First-principles data

| Compound | Symmetry | Case | Theory | Remark | OH adsorption energy (HSE06) [eV] |
|---|---|---|---|---|---|
| NiGeTeO6 | P312 | (0001) surface, slab: large | the study of adsorption in HSE06 (starting from r2SCAN's structures) | - | 1.60 |
| Ca5Sb4O15 | P-3c1, No. 165 | (0001)-oriented surface, slab: large | the study of adsorption in HSE06 (starting from r2SCAN's structures) | - | 2.11 |
| MnGa3O6 | P-1 | (100) surface, slab: large | the study of adsorption in HSE06 (starting from r2SCAN's structures) | - | 1.50 |
| NiCrO4 | Cmcm, No. 63 | (011)-oriented surface | the study of adsorption in HSE06 (starting from r2SCAN's structures) | - | 1.88 |
| ZnGeMoO6 | P-421m, No. 113 | (001)-oriented surface | the study of adsorption in HSE06 (starting from r2SCAN's structures) | - | 3.00 |
| TiNi2Cu | P63/mmc, No. 194 | (0001)-oriented surface | the study of adsorption in HSE06 (starting from r2SCAN's structures) | on one of two sides that nearly tie | 0.09 |
| NiSnO3 | R-3, No. 148 | (0001)-oriented surface, slab: large | the study of adsorption in HSE06 (starting from r2SCAN's structures) | - | 1.47 |
| α-TeO2 | P41212, No. 92 | (101)-oriented surface, slab: large | the study of adsorption in HSE06 (starting from r2SCAN's structures) | - | 1.72 |
| PbBi4Si5O18 | Pm, No. 6 | (010)-oriented surface, slab: large | the study of adsorption in HSE06 (starting from r2SCAN's structures) | - | 2.43 |
| Bi4O7 | P-1, No. 2 | (110)-oriented surface, slab: large | the study of adsorption in HSE06 (starting from r2SCAN's structures) | - | 2.02 |
| RhBO3 | R-3c, No. 167 | (10-14)-oriented surface, slab: large | the study of adsorption in HSE06 (starting from r2SCAN's structures) | - | 0.65 |
| NdAlO3 perovskite | R-3c, No. 167 | (10-14)-oriented surface, slab: large | the study of adsorption in HSE06 (starting from r2SCAN's structures) | - | 1.32 |